Calculated properties

With PET-OMAD-S (machine-learned potential), we obtain for hexagonal NbP (niobium monophosphide) (space group No. 187) a mean atomic volume of 16 A^3/atom.
With DFT (PBEsol), we obtain for tetragonal Zr2Sr2O5Te (space group No. 97) (at 2 GPa) a mass per unit volume of 5.733 g/cc.
With PBE+D3(BJ), we obtain for monoclinic BiSbTe3 (space group No. 8) a mean atomic volume of 32 A^3/atom.
With PBE+D3(BJ), we obtain for trigonal Zr2S3Se (space group No. 156) a mean atomic volume of 23 A^3/atom.
With DFT (r2SCAN), we obtain for orthorhombic Si5C3Ge2 (space group No. 44) (remark: doubtful: it relaxed to a cell whose proportions differ from the given one's by over 8%) a DOS within ~0.2 eV of EF of 0.098 states/eV per atom.
With r2SCAN+rVV10, we obtain for orthorhombic SnO (tin(II) oxide) (space group No. 31) (remark: without LO-TO splitting) a highest Γ-point phonon frequency of 527 cm^-1.
With DFT (r2SCAN), we obtain for NaLaBiI (space group P4/mmm) a shear modulus (VRH average) of 20.12 GPa, a Hill-averaged Young's modulus of 50.71 GPa, a C11 of 67.69 GPa, a C12 of 37.30 GPa and a C13 of 11.23 GPa.
Calculations on Si7C (space group P-43m) (-4.5% biaxial strain in the (001) plane) with MS2 yield a DOS within ~0.2 eV of EF of 0.066 states/eV per atom, a total energy per atom referenced to zero strain of 54.40 meV per atom and a half-trace of the in-plane stress tensor (compression negative) of -11.53 GPa.
With PET-OMat-S (machine-learned potential), we obtain for a two-dimensional structure of TiHfS2Se2 (uniaxial strain εxx = +2.4%, x ∥ shortest lattice vector) a total energy per atom referenced to zero strain of 4.164 meV per atom and a uniaxial stress as force per unit width (positive for tension) of 1.480 N/m.
With PET-OMAD-S (machine-learned potential), we obtain for θ-Al2O3 (space group C2/m) (+1% uniaxial strain along [010]) a total energy per atom referenced to zero strain of 1.019 meV per atom and a tension-positive uniaxial stress of 3.407 GPa.
With DFT (PBE), we obtain for Be2CGe (space group P63/mmc) a DOS within ~0.2 eV of EF of 0.255 states/eV per atom.
Calculations on RhCo (space group P63/mmc) with DFT (r2SCAN) yield a magnetization M of 1.4 μB/atom.
Calculations on orthorhombic MoW2O9 (space group No. 65) (biaxial ε∥ = +1%, (001) plane) with DFT (PBEsol) yield an a of 7.477 angstrom, a cell parameter along the b axis of 12.91 angstrom, a c of 3.797 angstrom, a mass per unit volume of 5.503 g/cc, a mean NN distance of 1.907 angstrom and a d_min(W–first shell) of 1.899 angstrom.
Calculations on CdZnO2 (space group P-4m2) (+4.5% shear strain between [110] and [001]) with DFT (LDA) yield a mean NN distance of 2.010 angstrom, a d_min(Zn–first shell) of 1.959 angstrom and a maximum distance from Zn to its first-shell neighbors of 1.963 angstrom.
With PBEsol+D3(BJ), we obtain for cinnabar (mercury(II) sulfide) (space group No. 154) a calculated electronic band gap of 0.8 eV. Experiment gives HgS (P3221) a band gap of 2.1 eV (red HgS).
Calculations on hexagonal InIO3 (space group No. 173) with r2SCAN+D3(BJ) yield a DOS within ~0.2 eV of EF of 0.285 states/eV per atom.